FeCoAl2 in Pmma / r2SCAN meta-GGA / CIELAB lightness L*: 76 / CIELAB red-green coordinate a*: -3 / colour coordinate b*: 7 / chroma C*: 7
Mg4VN4 in P-1 / r2SCAN meta-GGA / bulk modulus K: 135 GPa